First-principles data

1. an O vacancy with added H near the interface of amorphous ZrO2 on amorphous Al2O3, 0.6 Å into the amorphous ZrO2 from interface 1: TASK (remark: one site in one model; the glass itself may hold the carrier; a nearby site is lower; a lower state of another sort isn't counted; the same calculation in HSE06 missed its lab check) Fermi level above the amorphous ZrO2 VBM at which charge states +1 and 0 have equal formation energy 3.94 eV
2. oxygen vacancy near the a-ZrO2/a-SiO2 interface, 0.3 Å into the a-ZrO2 from interface 1: DFT-HSE06 (remark: one site in one model; a metastable level; this method missed its lab check) Fermi level above the amorphous ZrO2 VBM at which charge states +1 and 0 have equal formation energy 2.47 eV